According to RPBE, an isolated Mo adatom on Cu(111) with 25% Zn in the top layer (remark: the same calculation in r2SCAN+rVV10 missed its lab check on metal adatoms; the added element's arrangement is assumed) has an adsorption energy from the free atom (negative if bound) of -2.020 eV.
According to DFT-PBEsol, a single Cu atom adsorbed on Ru(0001) with 1/4 of the top-layer Ru atoms replaced by Cu (remark: the same calculation in r2SCAN+rVV10 missed its lab check on metal adatoms; the added element's arrangement is assumed) has an adsorption energy from the free atom (negative if bound) of -3.558 eV.
At the RPBE level, a single W adatom on a pseudomorphic Ag monolayer on W(110) (remark: the same calculation in r2SCAN+rVV10 missed its lab check on metal adatoms; the clean slab's structure differs between functionals; the added element's arrangement is assumed) shows an adsorption energy from the free atom (negative if bound) of -2.333 eV.
According to r2SCAN+rVV10, an isolated Ru adatom on Mo(110) with 25% Zn in the top layer (remark: this method missed its lab check on metal adatoms; the added element's arrangement is assumed) has an adsorption energy from the free atom (negative if bound) of -5.988 eV.